DFT results

Formula  Symmetry  Case  experimental value  Functional  Remark  Result
CaWO4  I41/a  -  -  AM05  doubtful  directionally averaged hole effective mass (harmonic mean) 2.151 mₑ
Na2AuCoO4  Pm  -  -  r2SCAN meta-GGA  -  directionally averaged hole effective mass (harmonic mean) 4.862 mₑ; maximum spin magnetic moment on a single atom 1.678 μ_B
orthorhombic Sr3GeH2  Cmcm  -  -  r2SCAN meta-GGA  -  directionally averaged hole effective mass (harmonic mean) 0.816 mₑ
Zn2GaAl3O8  Cm  -  -  r2SCAN meta-GGA  doubtful  directionally averaged hole effective mass (harmonic mean) 1.910 mₑ
orthorhombic Zn3Hg2MgTe6  Pmm2  under 2 GPa pressure  -  HLE17  -  directionally averaged hole effective mass (harmonic mean) 0.298 mₑ
rhombohedral InCuSi2O6  R3  -  -  r2SCAN meta-GGA  doubtful  directionally averaged hole effective mass (harmonic mean) 4.490 mₑ
triclinic C7H7ClO4  P-1  -  -  rVV10  doubtful  directionally averaged hole effective mass (harmonic mean) 5.281 mₑ
anticotunnite Li2O  -  -  -  r2SCAN meta-GGA  -  directionally averaged hole effective mass (harmonic mean) 1.560 mₑ
triclinic C5H4N2O3Te2  P-1  -  -  mTASK  -  directionally averaged hole effective mass (harmonic mean) 3.022 mₑ
W3MoSe4Te4  Cm  +2% uniaxial strain along [100]  -  rev-vdW-DF2  doubtful  directionally averaged hole effective mass (harmonic mean) 0.593 mₑ
cubic WK3O4F  P-43m  -  -  TASK  doubtful  directionally averaged hole effective mass (harmonic mean) 8.693 mₑ
Mg2GeO4  Fd-3m  at 5 GPa  -  HLE17  doubtful  directionally averaged hole effective mass (harmonic mean) 1.128 mₑ
monoclinic C4H11NO2  P21/c  -  -  r2SCAN-L  -  directionally averaged hole effective mass (harmonic mean) 1.800 mₑ
orthorhombic CuLuBaS2Se  Cmcm  -  -  BLYP  -  directionally averaged hole effective mass (harmonic mean) 0.581 mₑ
cubic SnK2F6  Fm-3m  -  -  SCAN  doubtful  directionally averaged hole effective mass (harmonic mean) 3.963 mₑ
tetragonal Ga5AsSb4  I-4  -  -  TASK  -  directionally averaged hole effective mass (harmonic mean) 0.091 mₑ
orthorhombic PdK2S2  Pbam  -  -  LDA (VWN)  -  directionally averaged hole effective mass (harmonic mean) 1.311 mₑ
MgTiO3  Cmcm  on the lattice of MgSiO3  unstrained MgTiO3 (ilmenite structure, R-3): longitudinal speed of sound = 8.38 km/s (polycrystal)  GGA-PBEsol  -  directionally averaged hole effective mass (harmonic mean) 0.728 mₑ; shear modulus (VRH average) 131.2 GPa; VRH-averaged elastic modulus E 350.0 GPa; polycrystalline Poisson's ratio ν (Hill average) 0.334; longitudinal sound velocity vl (polycrystalline) 10.39 km s⁻¹
tetragonal HfBaN2  P4/nmm  -  -  r2SCAN meta-GGA  doubtful  directionally averaged hole effective mass (harmonic mean) 0.890 mₑ
tetragonal BiAlCo2Ta2  I-42d  -  -  r2SCAN meta-GGA  doubtful  directionally averaged hole effective mass (harmonic mean) 0.974 mₑ
monoclinic TlKO  C2/m  +1.6% uniaxial deformation along [100], cell otherwise fixed  -  r2SCAN meta-GGA  -  directionally averaged hole effective mass (harmonic mean) 1.582 mₑ; strain energy 0.378 meV atom⁻¹; uniaxial tensile stress (negative in compression) 0.533 GPa
hexagonal Ga5C3N  P63mc  -  -  GGA-PBEsol  -  directionally averaged hole effective mass (harmonic mean) 0.435 mₑ; shear modulus (VRH average) 100.9 GPa; VRH-averaged elastic modulus E 247.9 GPa; elastic modulus C11 320.9 GPa; elastic modulus C12 110.5 GPa
monoclinic AlGa2ScN4  Pm  under 4 GPa pressure  -  r2SCAN+rVV10  doubtful  directionally averaged hole effective mass (harmonic mean) 0.662 mₑ
monoclinic B2SbAs  Cm  under uniaxial strain of +2% in the [100] direction  -  GLLB-SC  -  directionally averaged hole effective mass (harmonic mean) 0.288 mₑ